[DFT (PBEsol)] (010) La2ZnPtO6 surface (P21/c), d_slab = 5.7 Å: surface energy γ = 1.3 J m⁻²
[PET-OMat-S (machine-learned potential)] (100) CsCo2S2 surface (I4/mmm), d_slab = 7.4 Å: surface energy γ = 0.3 J m⁻²
[r2SCAN meta-GGA] Tl5Br4I (C2/m), (100) surface, 6.8 Å film: surface energy γ = 0.2 J m⁻²
[optPBE-vdW] PtPd5 (C2/m), (100) surface, 6.7 Å film (remark: doubtful: it includes the strain energy of another functional's geometry): surface energy γ = 1.5 J m⁻²
[r2SCAN+SOC] Ta2NbP3 (R32), (10-10) surface, 9.9 Å film (remark: doubtful: it includes the strain energy of another functional's geometry): surface energy γ = 2.6 J m⁻²
[r2SCAN meta-GGA] (11-20) ZrTa2NbN4 surface (P-6m2), d_slab = 7.5 Å: surface energy γ = 2.6 J m⁻²
[HSE12] (11-20) HfTiN2 surface (P63/mmc), d_slab = 7.7 Å (remark: doubtful: it includes the strain energy of another functional's geometry): surface energy γ = 2.8 J m⁻²
[OFR2] CoNi2Se4 (C2/m), (010) surface, 9.0 Å film (remark: doubtful: it includes the strain energy of another functional's geometry): surface energy γ = 0.6 J m⁻²
[HSE06 hybrid DFT] (10-10) IrNi5 surface (P-62m), d_slab = 3.8 Å (remark: doubtful: it includes the strain energy of another functional's geometry): surface energy γ = 1.6 J m⁻²
[MS-PBEl] (11-20) GaAl3BAs5 surface (R3m), d_slab = 7.8 Å (remark: doubtful: it includes the strain energy of another functional's geometry): surface energy γ = 0.6 J m⁻²
[r2SCAN+SOC] (100) YPdAuAg surface (I-4m2), d_slab = 8.3 Å (remark: doubtful: it includes the strain energy of another functional's geometry): surface energy γ = 1.2 J m⁻²
[r2SCAN meta-GGA] (11-20) B4PAs2Sb surface (R3m), d_slab = 6.8 Å: surface energy γ = 1.4 J m⁻²
[HSE06 hybrid DFT] (010) HfIrAl2 surface (Cmcm), d_slab = 19.1 Å (remark: doubtful: it includes the strain energy of another functional's geometry): surface energy γ = 2.0 J m⁻²
[HSEsol] (010) Sr4Ca3Zn2 surface (C2/m), d_slab = 8.5 Å (remark: doubtful: it includes the strain energy of another functional's geometry): surface energy γ = 0.5 J m⁻²
[HSE06 hybrid DFT] Ca2RhN2 (I4/mmm), (001) surface, 12.2 Å film (remark: doubtful: it includes the strain energy of another functional's geometry): surface energy γ = 0.8 J m⁻²
[PET-OMat-S (machine-learned potential)] (10-10) MgYAl4 surface (P-3m1), d_slab = 14.3 Å: surface energy γ = 1.0 J m⁻²
[BLYP] (100) CsCNSe surface (Pnma), d_slab = 12.1 Å (remark: doubtful: it includes the strain energy of another functional's geometry): surface energy γ = 0.0 J m⁻²
[DFT (PBEsol)] (11-20) Cd4ZnSSe4 surface (R3m), d_slab = 8.4 Å: surface energy γ = 0.3 J m⁻²
[EAM (force field)] (0001) TaW2Mo2 surface (R-3m), d_slab = 9.1 Å: surface energy γ = 2.7 J m⁻²
[DFT (PBEsol)] Mg2Au3Cu (Cmmm), (010) surface, 13.4 Å film: surface energy γ = 1.1 J m⁻²
[DFT (PBEsol)] (100) Ga3N2P surface (C2), d_slab = 5.1 Å: surface energy γ = 1.1 J m⁻²
[DFT (PBEsol)] (11-20) NiCuSn2 surface (P-3m1), d_slab = 8.0 Å: surface energy γ = 1.3 J m⁻²
[HSE06 hybrid DFT] (100) YPd2Au8 surface (C2/m), d_slab = 21.6 Å (remark: doubtful: it includes the strain energy of another functional's geometry): surface energy γ = 1.1 J m⁻²
[WC] (11-20) K4HgP2 surface (R-3m), d_slab = 8.4 Å (remark: doubtful: it includes the strain energy of another functional's geometry): surface energy γ = 0.4 J m⁻²